Relaxed structures from a DFT study of the etch step COF2(g) → COF (on 1 La and 1 O) + F (on 3 La), with the surface's La-O formed (COF2 breaking its C-F bond) on bare hexagonal La2O3(0001)

They can include metastable forms, forms that only their symmetry keeps from distorting, and reference structures, such as a clean host or a free molecule. Many lattices were held, and may come from another functional. Learned potentials proposed many of the starting structures, and made any amorphous part.

A slab (1 C, 2 F, 36 La and 55 O atoms), relaxed in r2SCAN+rVV10 with the first 45 atoms held:
94
Lattice="11.7859 0 0 -5.893 10.2069 0 0 0 25" pbc="T T F"
O 1.963 1.134 6
O 5.891 1.134 6
O 9.82 1.134 6
O -0.001 4.536 6
O 3.927 4.536 6
O 7.856 4.536 6
O -1.966 7.938 6
O 1.963 7.938 6
O 5.891 7.938 6
La -0.001 2.267 6.603
La 3.928 2.267 6.603
La 7.856 2.267 6.603
La -1.965 5.67 6.603
La 1.963 5.67 6.603
La 5.892 5.67 6.603
La -3.93 9.072 6.603
La -0.001 9.072 6.603
La 3.928 9.072 6.603
O 3.926 0 8.106
O 7.855 0 8.106
O 11.784 0 8.106
O 1.962 3.402 8.106
O 5.891 3.402 8.106
O 9.819 3.402 8.106
O -0.002 6.805 8.106
O 3.926 6.805 8.106
O 7.855 6.805 8.106
La 1.96 1.131 9.585
La 5.888 1.131 9.585
La 9.817 1.131 9.585
La -0.005 4.533 9.585
La 3.924 4.533 9.585
La 7.853 4.533 9.585
La -1.969 7.936 9.585
La 1.96 7.936 9.585
La 5.888 7.936 9.585
O -0.004 2.265 10.241
O 3.924 2.265 10.241
O 7.853 2.265 10.241
O -1.968 5.668 10.241
O 1.96 5.668 10.241
O 5.889 5.668 10.241
O -3.933 9.07 10.241
O -0.004 9.07 10.241
O 3.924 9.07 10.241
O 1.963 1.128 12.023
O 5.889 1.123 12.044
O 9.815 1.128 12.022
O -0.004 4.539 12.036
O 3.915 4.532 12.016
O 7.862 4.531 12.017
O -1.963 7.938 12.044
O 1.954 7.939 12.042
O 5.888 7.944 11.999
La -0.005 2.263 12.709
La 3.915 2.279 12.675
La 7.862 2.278 12.676
La -1.976 5.657 12.687
La 1.968 5.658 12.687
La 5.888 5.675 12.686
La -3.954 9.066 12.675
La -0.003 9.066 12.669
La 3.944 9.065 12.675
O 5.889 3.429 14.149
O 3.973 6.801 14.122
O 7.8 6.8 14.122
O 3.894 0.017 14.199
O 7.882 0.016 14.196
O 1.969 3.371 14.166
O 9.811 3.369 14.165
O -0.002 6.808 14.182
O 5.89 10.203 14.153
La 5.888 1.131 15.648
La -1.961 7.948 15.634
La 1.952 7.948 15.636
La 2.104 1.049 15.674
La 9.676 1.05 15.673
La 3.939 4.531 15.673
La 7.836 4.532 15.672
La -0.004 4.682 15.707
La 5.889 7.923 15.674
O -0.002 2.22 16.237
O -2.008 5.715 16.181
O 1.998 5.714 16.188
O -3.914 9.035 16.24
O 3.905 9.036 16.239
O -0.005 9.077 16.24
O 3.967 2.264 16.255
O 7.81 2.264 16.251
O 5.888 5.665 16.273
C -0.006 2.453 17.579
O -0.013 3.63 17.982
F 1.121 1.647 18.089
F 10.658 1.636 18.083

A slab (1 C, 2 F, 36 La and 55 O atoms), relaxed in r2SCAN+rVV10 with the first 45 atoms held:
94
Lattice="11.7859 0 0 -5.893 10.2069 0 0 0 25" pbc="T T F"
O 1.963 1.134 6
O 5.891 1.134 6
O 9.82 1.134 6
O -0.001 4.536 6
O 3.927 4.536 6
O 7.856 4.536 6
O -1.966 7.938 6
O 1.963 7.938 6
O 5.891 7.938 6
La -0.001 2.267 6.603
La 3.928 2.267 6.603
La 7.856 2.267 6.603
La -1.965 5.67 6.603
La 1.963 5.67 6.603
La 5.892 5.67 6.603
La -3.93 9.072 6.603
La -0.001 9.072 6.603
La 3.928 9.072 6.603
O 3.926 0 8.106
O 7.855 0 8.106
O 11.784 0 8.106
O 1.962 3.402 8.106
O 5.891 3.402 8.106
O 9.819 3.402 8.106
O -0.002 6.805 8.106
O 3.926 6.805 8.106
O 7.855 6.805 8.106
La 1.96 1.131 9.585
La 5.888 1.131 9.585
La 9.817 1.131 9.585
La -0.005 4.533 9.585
La 3.924 4.533 9.585
La 7.853 4.533 9.585
La -1.969 7.936 9.585
La 1.96 7.936 9.585
La 5.888 7.936 9.585
O -0.004 2.265 10.241
O 3.924 2.265 10.241
O 7.853 2.265 10.241
O -1.968 5.668 10.241
O 1.96 5.668 10.241
O 5.889 5.668 10.241
O -3.933 9.07 10.241
O -0.004 9.07 10.241
O 3.924 9.07 10.241
O 9.815 1.087 12.04
O -0.04 4.572 11.981
O 7.911 4.57 11.989
O -1.982 7.895 11.996
O 1.969 7.95 12.044
O 5.861 7.972 12.048
O 1.999 1.148 12.058
O 5.873 1.13 12.09
O 3.912 4.484 12.079
La 7.862 2.317 12.649
La -0.002 2.303 12.693
La 3.933 2.254 12.749
La 1.935 5.648 12.698
La -1.949 5.669 12.705
La 5.897 5.654 12.716
La -0.05 9.035 12.668
La 3.911 9.046 12.651
La -3.914 9.068 12.684
O 6.226 3.536 14.096
O 0.039 6.823 14.143
O -2.026 9.939 14.113
O 7.84 0.057 14.211
O 9.9 3.251 14.236
O 1.636 3.513 14.2
O 3.926 6.692 14.185
O 7.722 6.87 14.195
O 0.091 0.28 14.324
O 4.034 2.241 15.429
La 9.706 1.068 15.538
La 6.003 1.086 15.572
La 1.933 7.969 15.617
La 1.985 1.119 15.691
La 7.805 4.503 15.721
La 5.918 7.876 15.731
La -1.992 7.978 15.683
La 0.052 4.611 15.816
La 3.799 4.572 15.783
O -1.989 5.691 16.089
O 3.938 9.044 16.135
O 7.854 2.23 16.343
O 1.92 5.83 16.302
O -0.013 9.097 16.281
O 5.834 5.639 16.382
O -3.936 9.1 16.356
O -0.238 1.929 16.994
F 2.085 3.159 17.026
C -0.199 2.591 18.084
O -0.468 3.765 18.25
F 0.176 1.856 19.143
